Simulation summary

low-density amorphous InGaZnO₄ (5.53 g/cm³), O atom (bonded to 2 In and 2 Zn; 2.93 Å from the defect) at an O vacancy holding one H (charge +1; as H on metal; the missing O was bonded to 2 In and 1 Ga; nearest metals In at 2.1 Å, In at 2.2 Å, Ga at 2.9 Å, Zn at 3.8 Å and Zn at 4.1 Å)
functional: HSE06 on r²SCAN geometries
remark: such values missed their lab check; a learned potential made the glass
nuclear quadrupole coupling constant C_Q of ¹⁷O: -3.31 MHz